Computed values

bare a-InGaZnO$_{4}$ surface, surface O atom (bonded to Ga, Zn and In; 2.0 Å below the surface's top heavy atom)
functional: r2SCAN+rVV10
remark: one small patch, and a learned potential made the glass
d_O-Ga: 1.85 Å
d_O-Zn: 1.87 Å
d_O-In: 2.17 Å